According to AM05, CdHg3Se2S2 (Cmm2) (remark: doubtful: it includes the strain energy of another functional's geometry) has a ΔE$_{mix}$ vs. P$\bar{4}$3m CdHg$_3$Se$_4$ and P$\bar{4}$3m CdHg$_3$S$_4$ of 5.401 meV per atom.
According to DFT (PBEsol), CdHg$_3$Se$_3$S (No. 160) has a ΔE$_{mix}$ vs. P$\bar{4}$3m CdHg$_3$Se$_4$ and P$\bar{4}$3m CdHg$_3$S$_4$ of 3.611 meV per atom.